DFT results

Task: estimate the HISS result for a Hg2ZnS3(100) slab [Cmc21] (6.0 Å thick film).
Answer: calculated smallest direct gap 2.925 eV

Q: What does HSE03 give for an Al2Se3(110) slab [Imm2] (7.3 Å thick film)?
A: The calculated smallest direct gap is 3.194 eV.
In the lab, bulk Al2Se3 (defect wurtzite, P63mc) shows a band gap of 3.1 eV (300 K).

Task: estimate the DFT (LDA) result for a HgZnO2(110) slab [I-42d] (8.8 Å thick film).
Answer: calculated smallest direct gap 1.208 eV

Q: What does hybrid DFT (HSE06) give for the (100) surface of GeS2 [Fdd2] (6.4 Å film)?
A: The calculated smallest direct gap is 2.346 eV.

Task: estimate the HSE12+SOC result for a Ge5S2Se2Te(11-20) slab [R3m] (3.9 Å thick film).
Answer: calculated smallest direct gap 1.740 eV

Q: What does rVV10 give for a sheet of HfSnPtSe6 [R3] (2 layers)?
A: The calculated smallest direct gap is 0.953 eV.

Q: What does hybrid DFT (HSE06) give for the (100) surface of PbTe2 [I4/mcm] (10.3 Å film) (remark: doubtful)?
A: The calculated smallest direct gap is 0.551 eV.

Task: estimate the hybrid DFT (HSE06) result for the (110) surface of Ti2Pd2GaBi [I-42d] (8.6 Å film).
Answer: calculated smallest direct gap 0.382 eV